compound, space group, method, area-averaged γ of the equilibrium crystal shape (ECS) [J/m2], relative area of the most exposed facet family in the Wulff construction [%], flatness of the equilibrium crystal habit, elongation ratio of the Wulff shape, equilibrium morphology sphericity, E_f of a 5 nm nanoparticle [eV atom⁻¹]
ZrSi, "Cmcm, #63", DFT (r2SCAN), 1.32, 53, 1.52, 1.01, 0.84, -0.722
La4FeIr5, "Pbam, #55", DFT (r2SCAN), 1.30, 17, 1.1, 1.05, 0.96, -0.456
Sc2ZrCd2B4, "P-3m1, #164", DFT (r2SCAN), 1.34, 44, 2.17, 1, 0.85, -0.540
K2Y4(CN2)7, C2/m, DFT (r2SCAN), 0.41, 52, 2.13, 1.63, 0.75, -0.806
YNb3O6, "P6_3/mcm, #193", DFT (r2SCAN), 1.88, 33, 1.04, 1, 0.96, -2.805
tetragonal BaO2, "I4/mmm, #139", DFT (r2SCAN), 0.43, 58, 1.43, 1, 0.79, -2.020
ThHfC2, "R-3m, #166", DFT (r2SCAN), 1.17, 92, 1, 1.04, 0.83, -0.419
Ir, "C2/m, #12", DFT (r2SCAN), 1.97, 36, 1.48, 1.11, 0.87, 0.496